Simulation summary

We ran PBEsol on Cd2 Te3 Zn1 (010) (#9) (20.2 Å film) and found that its specific surface energy is 0.29 J/m^2.

We ran BLYP on C2 Cr1 Nb2 W1 (110) (#99) (4.4 Å film) (remark: doubtful: it includes the strain energy of another functional's geometry) and found that its specific surface energy is 1.80 J/m^2.

When P1 Sb2 Y3 (110) (#139) (11.9 Å film) is calculated with LDA (remark: doubtful: it includes the strain energy of another functional's geometry), the specific surface energy is 0.75 J/m^2.

We ran HSE06 on Na1 Rb1 S2 Zn1 (001) (#15) (10.6 Å film) and found that its specific surface energy is 0.29 J/m^2.